| formula | symmetry | theory | result |
|---|---|---|---|
| tetragonal YIn2Al | P4/mmm, tetragonal | DFT-PBEsol | formation enthalpy -0.44 eV per atom |
| monoclinic NaPbCl3 | Pm, monoclinic | SevenNet-0 (machine-learned potential) | average volume per atom 35.0 Å^3/atom |
| hexagonal Hf2SiC | P6_3/mmc, hexagonal | DFT-r2SCAN | mass density 10.67 g/cc; average nearest-neighbor distance ⟨dNN⟩ 2.406 angstrom; unit cell dimension a 3.269 angstrom; lattice parameter c 13.36 angstrom; average of the 6 shortest interatomic distances from the C site 2.275 angstrom |
| monoclinic TaNbMoP3 | Cm, monoclinic | DFT-r2SCAN | average of the 6 shortest interatomic distances from the Nb site 2.519 angstrom |